Simulation summary

Within r²SCAN+SOC, the (101) surface of Ag7Cu3 (space group P4/mmm) (8.5 Å film) is found to have a density of states within about 0.2 eV of the Fermi level of 0.303 states/eV per atom.
a Hf2TaMoSi2(100) slab (space group Pmn21) (7.0 Å film) was studied in GGA-PBEsol, where its density of states within about 0.2 eV of the Fermi level equals 0.708 states/eV per atom.
A film, in (100) orientation, of Ba2Ag (about 12 Å thick, with Cu for the outermost Ag) was studied in GGA-PBEsol, where its density of states within about 0.2 eV of the Fermi level equals 1.036 states/eV per atom.
Within HSEsol, a SrPtAs(11-20) slab (space group P-6m2) (4.3 Å film) (remark: doubtful) is found to have a density of states within about 0.2 eV of the Fermi level of 0.515 states/eV per atom.
Within GGA-PBEsol, a (110) film of TaPt5 (about 14 Å thick ({311} on the underlying cubic axes), with Rh for the outermost Pt) is found to have a density of states within about 0.2 eV of the Fermi level of 0.914 states/eV per atom.
Y2ZnSn (space group P21/m) was studied in GGA-PBEsol, where its density of states within about 0.2 eV of the Fermi level equals 1.061 states/eV per atom, its shear modulus (Hill average) equals 35.78 GPa, its Young's modulus (Hill average) equals 91.36 GPa, its Poisson's ratio (Hill average) equals 0.277, its longitudinal speed of sound in a polycrystal equals 4.379 km/s and its transverse speed of sound in a polycrystal equals 2.433 km/s.
A film, in (100) orientation, of HfNb2Si2 (about 10 Å thick (on the ordered crystal's own axes), with Ta for the outermost Nb) was studied in r²SCAN, where its density of states within about 0.2 eV of the Fermi level equals 0.614 states/eV per atom.
CaZrP (space group P4/nmm) was studied in r²SCAN+SOC, where its density of states within about 0.2 eV of the Fermi level equals 0.258 states/eV per atom.